NiC2N2SeS [Cm], +3% uniaxial strain along [010] by r2SCAN+rVV10 → lattice constant a 10.49 Å, lattice constant b 3.800 Å, lattice constant c 6.039 Å, density 3.147 g/cm³, mean distance to the nearest neighbour 1.431 Å, shortest distance from N to its first shell of neighbours 1.162 Å